Computed values

| crystal | symmetry | case | method | remark | result | experiment |
|---|---|---|---|---|---|---|
| orthorhombic Y₂Ir₄RhB₄ | Fmmm, no. 69 | - | SevenNet-0 (machine-learned potential) | - | polycrystalline shear modulus in the Voigt-Reuss-Hill approximation 54.05 GPa; VRH-averaged elastic modulus E 149.2 GPa; polycrystalline Poisson's ratio ν (Hill average) 0.381 | - |
| beta-iron disilicide | - | Sn-for-Si substitution (Sn_{Si}) (site 1 of 2), 1/16 substitution | HSE06 hybrid DFT | - | calculated largest gap near E_F 1.360 eV; calculated gap between the highest occupied and lowest unoccupied levels 1.360 eV | FeSi2 (β, Cmce): band gap 0.83 eV (single crystal, indirect, p-type, extrapolated to 0 K, exciton binding energy of 12.6 meV assumed, optical absorption) |
| monoclinic NbTi₂Mo₂S₁₀ | Cm, no. 8 | atomically thin sheet, 1L nanosheet | DFT-LDA | - | density of electronic states g(E) within roughly 0.2 eV on either side of the Fermi level 0.527 states/eV per atom | - |
| tetragonal ordered Hf₀.₅Ti₀.₅N | I4₁/amd, no. 141 | - | r2SCAN+rVV10 | - | density of electronic states g(E) within roughly 0.2 eV on either side of the Fermi level 0.373 states/eV per atom | - |
| orthorhombic RbIO₂F₂ (rubidium difluoroiodate) | Pca2₁, no. 29 | neutral vacant O site (Va_{O}) (2-fold site), 24-atom supercell, referenced to the pure elements | r2SCAN meta-GGA | - | formation enthalpy 1.55 eV | - |
| SrGe2As2 | - | sheet | HSEsol | - | electron affinity 3.51 eV | - |
| ScCo6Ge6 | P6/mmm | (10-11) surface, 3.8 Å film | r2SCAN meta-GGA | - | surface energy per unit area 1.54 J/m2 | - |
| rhombohedral Ni₂CuAl₅ (112̄0) | R3m, no. 160 | film thickness 5.6 Å | HSE03 | doubtful | density of electronic states g(E) within roughly 0.2 eV on either side of the Fermi level 0.370 states/eV per atom | - |
| monoclinic TiIrAu | C2/m, no. 12 | Ni-for-Ir substitution (Ni_{Ir}), 1/12 substitution | SOGGA | - | density of electronic states g(E) within roughly 0.4 eV on either side of the Fermi level 0.609 states/eV per atom | - |
| monoclinic TiPSe₄ | P2/m, no. 10 | - | HSE06+D3(BJ) | - | calculated energy band gap 0.00 eV | - |
| trigonal SrMgZn₂Si₂ (112̄0) | P3̄m1, no. 164 | film thickness 4.2 Å | HSE06 hybrid DFT | - | calculated energy band gap 0.47 eV | - |
| tetragonal TiNi₄Al₅ (110) | P4/mmm, no. 123 | film thickness 4.0 Å | PET-OMat-S (machine-learned potential) | - | surface energy per unit area 1.60 J/m2 | - |